Task: estimate the r2SCAN on HSE06 geometries result for Mn in an interstitial position in diamond cubic Si (charge +1, spin 2, about C3v symmetry, nucleus: Si with 4 Si at 2.36 to 2.41 Å and 1 Mn at 2.73 Å, 2.73 Å from the atom with the most spin, mean of 3 alike).
Answer: spin density integrated over the atom's Voronoi cell 0.030 electrons

Task: estimate the HSE06 hybrid DFT result for a carbon–silicon divacancy in 3C-SiC [F-43m] (3C polytype, charge 0, spin 1, about C3v symmetry, nucleus: Si with 4 C at 1.88 to 1.89 Å, 4.67 Å from the atom with the most spin, mean of 6 alike).
Answer: spin density integrated over the atom's Voronoi cell 0.004 electrons, p-orbital spin population in the atom's PAW sphere 0.002 electrons and d contribution to the site's PAW-sphere spin magnetisation 0.001 electrons

Q: What does PBEsol on HSE06 geometries give for interstitial C in monoclinic HfO2 [P21/c] (charge -1, spin 1/2, about C1 symmetry, nucleus: Hf with 7 O at 2.04 to 2.28 Å and 1 C at 2.51 Å, 2.51 Å from the atom with the most spin) (remark: this charge is never the stable one)?
A: The spin density integrated over the atom's Voronoi cell is 0.080 electrons.